Formula & Space group & System & Functional & Density of states N(E) averaged over approximately E$_F$ ± 0.4 eV [states/eV per atom] \\
\hline
cubic CaAu$_7$ & Fm$\bar{3}$m & v$_\text{Au}$ (q = 0) defect (next to 10 Au and 2 Ca), simulation box of 32 atoms & PBEsol+SOC & 0.355 \\